Al0.25Ga0.75N grown pseudomorphically on GaN(0001), Ga atom (bonded to 4 N at 1.93 to 1.96 Å; 2.4 Å from the defect's centre; 3.5 Å into the GaN from the interface at the Ga face (0001) of GaN) at interstitial H (charge +1; 5.0 Å into the GaN from the interface at the Ga face (0001) of GaN) in a stack by HSE06 hybrid DFT (remark: one small model of the interface; the alloy is an ordered stand-in) => intrinsic-atomic-orbital (IAO) charge of Ga (ground state) 0.87 e
amorphous SiO2 on amorphous InGaZnO4, Ga atom (bonded to 4 O at 1.84 to 1.97 Å; 2.0 Å from the defect's centre; 2.4 Å into the amorphous InGaZnO4 from the interface) at an O vacancy (charge +2; 2.2 Å into the amorphous InGaZnO4 from the interface) in a stack by HSE06 hybrid DFT (remark: one small model of the interface; includes a wider rearrangement of the stack; an unsure alignment; the defect has rebonded away from its first site) => intrinsic-atomic-orbital (IAO) charge of Ga (ground state) 1.01 e